At the r2SCAN+D4 level, In3Ga2P3As2 (Imm2) (+2% biaxial strain in the (001) plane) shows a cell volume per atom of 25 Å^3/atom.
At the r²SCAN level, AlGa3B3N7 (R3m) shows a unit-cell parameter a of 2.928 Å, a lattice parameter c of 50.48 Å, a density of 4.874 g/cm³, an avg. NN distance rNN of 1.686 Å, a min. Al–1NN distance of 1.833 Å and a maximum first-shell Al–neighbour separation r_max of 1.836 Å.
According to TM, NbGa (Cmcm) (-0.5% biaxial strain in the (010) plane) has a cell volume per atom of 16 Å^3/atom.
At the LDA level, ordered In0.5Al0.5P0.75As0.25 (P-4m2) (remark: without LO-TO splitting) shows a highest Γ-point phonon frequency of 421 cm-1.
At the GGA-PBEsol level, Sr4Sb2O (I4mm) (ε_biax = +1.2% in the (001) plane) (remark: doubtful) shows a mean high-frequency relative permittivity of 8.698 and a long-wavelength index of refraction (isotropic average) of 2.949.
According to WC, RhTaP (P-62m) (remark: doubtful: it includes the strain energy of another functional's geometry) has a ΔHf of -0.8 eV/atom.
According to GGA-PBEsol, Cu2SiO3 (Cmc2_1) has a frequency of the lowest Γ-point optical mode (negative values denote imaginary frequencies) of 32.83 cm-1, a mean high-frequency relative permittivity of 4.269 and a long-wavelength index of refraction (isotropic average) of 2.066.
At the GGA-PBEsol level, CaPbF6 (calcium hexafluoroplumbate) (Fm-3m) (at 8 GPa) shows a frequency of the lowest Γ-point optical mode (negative values denote imaginary frequencies) of -108.0 cm-1, a mean high-frequency relative permittivity of 2.119, a long-wavelength index of refraction (isotropic average) of 1.456 and an optical anisotropy Δn (ne − no) of 0.000.